First-principles data

Within DFT-PBE, ZrRu (#221) (lattice fixed to that of TiRu) is found to have a density of states within about 0.2 eV of the Fermi energy of 0.295 states/eV per atom, an average Fermi velocity of 7.746 10⁵ m/s, a ħω_p (directional average) of 6.195 eV and a mean ρ_0 × λ over crystal directions of 11.30 10⁻¹⁶ Ω m². Within PW91, CrTiCN (#123) (-3% [100] uniaxial strain) (remark: not the ground state) is found to have a density of states within about 0.2 eV of the Fermi energy of 0.621 states/eV per atom, an average Fermi velocity of 3.264 10⁵ m/s, a spin polarization P close to the Fermi level of 46.59 % and a largest local magnetic moment (spin contribution) of 1.768 Bohr magnetons. simple cubic elemental antimony (at p = 3 GPa) was studied in DFT-PBEsol (remark: doubtful), where its density of states within about 0.2 eV of the Fermi energy equals 0.465 states/eV per atom. Within DFT-PBEsol, ZrPt3Si4 (#6) (biaxial ε_∥ = -3%, (001) plane) is found to have a density of states within about 0.2 eV of the Fermi energy of 0.520 states/eV per atom, an E_strain of 16.19 meV per atom and a mean biaxial stress (tension positive) of -5.671 GPa. Within DFT-PBEsol, Hf (P6/mmm) is found to have a density of states within about 0.2 eV of the Fermi energy of 0.818 states/eV per atom. Within DFT-PBE, Hf4AuCu (#12) (biaxial ε_∥ = -1%, (001) plane) is found to have a density of states within about 0.2 eV of the Fermi energy of 0.495 states/eV per atom, an E_strain of 2.563 meV per atom and a mean biaxial stress (tension positive) of -1.969 GPa. Within revPBE, Sr2RuSnO6 (#87) is found to have a density of states within about 0.2 eV of the Fermi energy of 0.487 states/eV per atom, a spin polarization P close to the Fermi level of -99.96 % and a largest local magnetic moment (spin contribution) of 1.248 Bohr magnetons. Hg2PBr (#156) was studied in PBE+SOC, where its density of states within about 0.2 eV of the Fermi energy equals 0.258 states/eV per atom and its average Fermi velocity equals 5.722 10⁵ m/s.